Simulation summary

## CdSe4SnZn (I-4)
r²SCAN+D3(BJ) results
wavenumber of the lowest-lying optical phonon at the Brillouin zone centre (negative if imaginary): 58.73 cm⁻¹
mean electronic dielectric constant ε∞: 7.070
direction-averaged n(0): 2.659

## BrFISc (R3m)
rVV10 results
wavenumber of the lowest-lying optical phonon at the Brillouin zone centre (negative if imaginary): 76.07 cm⁻¹

## lanthanum lutetium oxide (LaLuO3) (P3m1), at 3 gigapascals
PET-OMat-S (machine-learned potential) results
wavenumber of the lowest-lying optical phonon at the Brillouin zone centre (negative if imaginary): 97.47 cm⁻¹
directionally averaged lattice thermal conductivity κL at room temperature: 4.737 W/m·K
phonon thermal conductivity κph in the plane normal to c at room temperature: 4.517 W/m·K
c-axis κ_lat at room temperature: 5.177 W/m·K
mean κ_lat of the monoisotopic crystal at room temperature: 4.738 W/m·K

## CdH5KNa2 (Immm)
r²SCAN+D4 results
wavenumber of the lowest-lying optical phonon at the Brillouin zone centre (negative if imaginary): 68.04 cm⁻¹
mean electronic dielectric constant ε∞: 3.708
direction-averaged n(0): 1.925

## GeIrTi (P-6m2), -1.5% strain applied along the [0001] axis
HSE06 hybrid DFT results
wavenumber of the lowest-lying optical phonon at the Brillouin zone centre (negative if imaginary): 116.7 cm⁻¹

## AgW5 (Cmmm)
HISS results
wavenumber of the lowest-lying optical phonon at the Brillouin zone centre (negative if imaginary): 84.86 cm⁻¹

## CaF6Pb2 (Immm), in the SrPb2F6 lattice
r2SCAN meta-GGA results
wavenumber of the lowest-lying optical phonon at the Brillouin zone centre (negative if imaginary): 42.22 cm⁻¹
mean electronic dielectric constant ε∞: 2.820
direction-averaged n(0): 1.679

## AgAuCs2Te2 (P-6m2)
DFT (PBEsol) results
wavenumber of the lowest-lying optical phonon at the Brillouin zone centre (negative if imaginary): 31.22 cm⁻¹

## Ba2BiO6Os (R-3)
HSE06 hybrid DFT results
remark: not the ground state
wavenumber of the lowest-lying optical phonon at the Brillouin zone centre (negative if imaginary): 33.01 cm⁻¹

## I6VZr (P-31m), at 8 gigapascals
r²SCAN+D3(BJ) results
remark: not the ground state
wavenumber of the lowest-lying optical phonon at the Brillouin zone centre (negative if imaginary): 65.54 cm⁻¹

## HgSb4Sn2Zn (I-4), +4.5% shear deformation between [110] and [001]
DFT (PBEsol) results
wavenumber of the lowest-lying optical phonon at the Brillouin zone centre (negative if imaginary): 30.09 cm⁻¹

## NiAs-type CuSn (P63/mmc)
HSE06 hybrid DFT results
wavenumber of the lowest-lying optical phonon at the Brillouin zone centre (negative if imaginary): 100.6 cm⁻¹

## Al3InN4 (Amm2)
DFT (PBEsol) results
wavenumber of the lowest-lying optical phonon at the Brillouin zone centre (negative if imaginary): 129.7 cm⁻¹
directionally averaged lattice thermal conductivity κL at room temperature: 79.77 W/m·K
mean κ_lat of the monoisotopic crystal at room temperature: 80.25 W/m·K

## MoAgGa2 (P4/mmm)
DFT (PBEsol) results
wavenumber of the lowest-lying optical phonon at the Brillouin zone centre (negative if imaginary): 126.9 cm⁻¹
basal-plane ρe-ph at room temperature: 21.84 μΩ cm
phonon-limited resistivity along the c axis at room temperature: 18.21 μΩ cm
electron-phonon coupling constant λ: 0.525
electron mean free path (EMFP) at room temperature: 6.858 nm

## MgSc2Pd3 (P4/mmm), at 5 GPa
HSE06 hybrid DFT results
wavenumber of the lowest-lying optical phonon at the Brillouin zone centre (negative if imaginary): 88.65 cm⁻¹

## Pb2Ru (I4/mcm), at 3 gigapascals
DFT (PBEsol) results
wavenumber of the lowest-lying optical phonon at the Brillouin zone centre (negative if imaginary): 54.50 cm⁻¹

## Nb3NiPd2Ti6 (Cmmm), +3.38% shear deformation between [100] and [001]
r2SCAN meta-GGA results
wavenumber of the lowest-lying optical phonon at the Brillouin zone centre (negative if imaginary): 80.86 cm⁻¹

## Cu2TeI6 (R-3)
r²SCAN+D3(BJ) results
wavenumber of the lowest-lying optical phonon at the Brillouin zone centre (negative if imaginary): 35.00 cm⁻¹

## As4CaSr7 (R3m), in the Sr7CaP4 lattice
DFT (PBEsol) results
wavenumber of the lowest-lying optical phonon at the Brillouin zone centre (negative if imaginary): 46.60 cm⁻¹

## AuIn2Ti (P4/mmm)
r2SCAN meta-GGA results
wavenumber of the lowest-lying optical phonon at the Brillouin zone centre (negative if imaginary): 56.31 cm⁻¹

## AsBi2PSc4 (P2/m)
DFT (PBEsol) results
wavenumber of the lowest-lying optical phonon at the Brillouin zone centre (negative if imaginary): 64.75 cm⁻¹

## CsI4Li2Rb (Imm2), -2% biaxial strain parallel to (100)
DFT (PBEsol) results
wavenumber of the lowest-lying optical phonon at the Brillouin zone centre (negative if imaginary): 11.41 cm⁻¹
mean electronic dielectric constant ε∞: 3.267
direction-averaged n(0): 1.808

## Mo7Ta (Im-3m)
MACE-MPA-0 (machine-learned potential) results
wavenumber of the lowest-lying optical phonon at the Brillouin zone centre (negative if imaginary): 145.8 cm⁻¹

## PbSe (P21/m), at 1.5 GPa
DFT-LDA results
wavenumber of the lowest-lying optical phonon at the Brillouin zone centre (negative if imaginary): 28.04 cm⁻¹